| compound | theory | remark | activation barrier from the adsorbed reactant [eV] |
|---|---|---|---|
| the reaction CHC* → C2* + H* on Ru(0001) | r²SCAN+rVV10//rev-vdW-DF2 | the same calculation in rev-vdW-DF2 missed its lab check | 1.31 |